DFT results

1. Pb3Bi2Sn3S9 [R3m]: r2SCAN+rVV10 D_calc 6.46 g cm⁻³, decomposition energy (negative if stable) 48 meV atom⁻¹, cohesive energy of the solid 3.60 eV/atom
2. CuCl [Fm-3m]: r2SCAN+rVV10 D_calc 5.11 g cm⁻³, cohesive energy of the solid 3.19 eV/atom [lab value: CuCl (F-43m): cohesive energy = 142.7 kcal/mol; CuCl (nantokite, F-43m): density = 4.14 g/cm³ (measured specific gravity)]
3. Mg6Sn2Ge [P-3m1]: r²SCAN D_calc 3.46 g cm⁻³, decomposition energy (negative if stable) 14 meV atom⁻¹, cohesive energy of the solid 2.57 eV/atom
4. Y3Fe2C3 [I4/mmm]: r²SCAN D_calc 5.34 g cm⁻³, decomposition energy (negative if stable) 91 meV atom⁻¹, cohesive energy of the solid 5.82 eV/atom, density of states at the Fermi level 0.53 per eV per atom
5. La2CuGa3 [P6/mmm]: r2SCAN+rVV10 D_calc 6.64 g cm⁻³, decomposition energy (negative if stable) 27 meV atom⁻¹, cohesive energy of the solid 4.25 eV/atom, density of states at the Fermi level 0.61 per eV per atom
6. CsCu2IBr2 [Cmcm]: r²SCAN D_calc 4.83 g cm⁻³, decomposition energy (negative if stable) -8 meV atom⁻¹, cohesive energy of the solid 2.96 eV/atom
7. CuBC4N4 [P-43m]: GGA-PBE D_calc 1.85 g cm⁻³, decomposition energy (negative if stable) 472 meV atom⁻¹, cohesive energy of the solid 6.01 eV/atom [lab value: density = 1.94 g/cm³ (experimental density, not X-ray)]
8. Eu2FeN2H2 [I4/mmm]: r²SCAN D_calc 7.90 g cm⁻³, decomposition energy (negative if stable) -69 meV atom⁻¹, cohesive energy of the solid 4.14 eV/atom, density of states at the Fermi level 0.47 per eV per atom